First-principles data

Formula & System & Theory & Remark & Result \\
\hline
ClF3 adsorbed on TiN(111), with a full layer of O in the places of the next N & coverage 1.08 per nm², intact & r2SCAN+rVV10 & not checked against measurements; an idealized termination; at best metastable, as a reacted form is lower in r2SCAN+rVV10 & adsorption energy (negative if bound) -0.37 eV \\
amorphous SiO$_2$ surface with an OH density of 4.1 nm⁻² & reaction O-SiHCl2* + H2O → O-SiHCl(OH)* + HCl (co-reactant's ligand exchange; following O-H* + SiHCl3 → O-SiHCl2* + HCl; the grafted Si is bonded to one O of the surface), surface supercell of 1.45 nm² & r2SCAN+rVV10 & not checked against measurements; one patch of a glass that a learned potential made & adsorption energy before reaction (negative if bound) -0.57 eV; reaction energy (from the separated reactants to the separated products) -0.26 eV; reaction energy (from the separated reactants to the separated products, at the best site found) -0.31 eV; reaction energy (from the separated reactants to the adsorbed products, before desorption) -0.63 eV; desorption energy of the gaseous product 0.37 eV \\